- PtSi in P6_3/mmc, at 12 GPa: PET-MAD-S 1.6 (machine-learned potential) relative enthalpy ΔH vs. the Pnma polymorph 105.9 meV/atom
- Mg2SiO4 in C2/m, at 7.5 GPa: rigid-ion Morse (force field) relative enthalpy ΔH vs. the Pnma polymorph 198.2 meV/atom